First-principles data

| crystal | space group | functional | result |
|---|---|---|---|
| rhombohedral ZnAlSbSe | R3m | a calculation of effective masses (r2SCAN on HSE06's structure, without spin-orbit coupling) | effective hole mass mh* along the direction of smallest mass 0.29 mₑ; hole effective mass in the heaviest direction 2.14 mₑ; energy separation between the highest and second-highest valence bands at the VBM k-point 0.00 eV; smallest vertical gap to the next band up among states near the conduction band edge 2.14 eV; smallest energy separation to the next band among states near the valence band maximum 0.00 eV; larger of mean me* and mean mh* at the r²SCAN level 0.41 mₑ |
| orthorhombic CuHgAlS3 | Pmm2 | a calculation of effective masses (r2SCAN on HSE06's structure, without spin-orbit coupling) | effective hole mass mh* along the direction of smallest mass 0.23 mₑ; energy separation between the highest and second-highest valence bands at the VBM k-point 0.63 eV; smallest vertical gap to the next band up among states near the conduction band edge 1.38 eV; smallest energy separation to the next band among states near the valence band maximum 0.52 eV; larger of mean me* and mean mh* at the r²SCAN level 0.61 mₑ |
| cubic Ba2PtTiO6 | Fm-3m | a calculation of effective masses (r2SCAN on HSE06's structure, without spin-orbit coupling) | effective hole mass mh* along the direction of smallest mass 2.507 mₑ; hole effective mass in the heaviest direction 2.507 mₑ; energy separation between the highest and second-highest valence bands at the VBM k-point 0.00 eV |
| trigonal YGaTeO6 | P312 | a calculation of effective masses (r2SCAN on HSE06's structure, without spin-orbit coupling) | effective hole mass mh* along the direction of smallest mass 4.05 mₑ; hole effective mass in the heaviest direction 8.77 mₑ; energy separation between the highest and second-highest valence bands at the VBM k-point 0.30 eV; smallest vertical gap to the next band up among states near the conduction band edge 2.90 eV; smallest energy separation to the next band among states near the valence band maximum 0.00 eV |
| monoclinic CaMg3GeN4 | Cm | a calculation of effective masses (r2SCAN on HSE06's structure, without spin-orbit coupling) | effective hole mass mh* along the direction of smallest mass 0.45 mₑ; energy separation between the highest and second-highest valence bands at the VBM k-point 0.70 eV; smallest vertical gap to the next band up among states near the conduction band edge 2.37 eV; smallest energy separation to the next band among states near the valence band maximum 0.30 eV |
| ZnGaGeP3 | Cm | a calculation of effective masses (r2SCAN on HSE06's structure, without spin-orbit coupling) | effective hole mass mh* along the direction of smallest mass 0.14 mₑ; hole effective mass in the heaviest direction 10.26 mₑ; energy separation between the highest and second-highest valence bands at the VBM k-point 0.32 eV; smallest vertical gap to the next band up among states near the conduction band edge 0.92 eV; smallest energy separation to the next band among states near the valence band maximum 0.25 eV; larger of mean me* and mean mh* at the r²SCAN level 0.33 mₑ |
| cubic Ba2ZnWO6 | Fm-3m | a calculation of effective masses (r2SCAN on HSE06's structure, without spin-orbit coupling) | effective hole mass mh* along the direction of smallest mass 1.06 mₑ; hole effective mass in the heaviest direction 1.06 mₑ; energy separation between the highest and second-highest valence bands at the VBM k-point 0.33 eV; smallest vertical gap to the next band up among states near the conduction band edge 0.69 eV; smallest energy separation to the next band among states near the valence band maximum 0.00 eV |
| tetragonal Be4P2Te | I-4m2 | a calculation of effective masses (r2SCAN on HSE06's structure, without spin-orbit coupling) | effective hole mass mh* along the direction of smallest mass 0.27 mₑ; hole effective mass in the heaviest direction 0.31 mₑ; energy separation between the highest and second-highest valence bands at the VBM k-point 0.00 eV; smallest vertical gap to the next band up among states near the conduction band edge 0.27 eV; smallest energy separation to the next band among states near the valence band maximum 0.00 eV |